First-principles data

NiWSe₄ (space group P2/c), +1.5% uniaxial deformation along [100]
functional: HSE
theoretical bandgap: 0.00 eV

ordered HgS₀.₅Se₀.₅ (space group R3m), R3m-type order, 25% pairs of dissimilar atoms
functional: HSE
theoretical bandgap: 0.00 eV